Simulation summary

formula & space group & case & functional & remark & substitution energy [eV] \\
\hline
Zr$_3$TiRh$_4$ & P4/mmm & tantalum substitutional on zirconium (12-fold site), 1 out of 12 & MACE-MPA-0 (machine-learned potential) & - & 0.84 \\
Hg$_3$Zn$_5$S$_6$Se$_2$ & P3m1 & aluminum substitutional on mercury (site 3 of 3), 1 out of 9 & DFT (PBEsol) & - & -1.03 \\
Ac$_2$O$_3$ & P-3m1 & sulfur substitutional on oxygen (6-fold site), 1 out of 27 & r²SCAN+D3(BJ)-ATM & - & 2.03 \\
Fe$_2$Te & P-3m1 & ruthenium substitutional on iron (10-fold site), 1 out of 16 & r2SCAN meta-GGA & doubtful: it includes the strain energy of another functional's geometry & 0.38 \\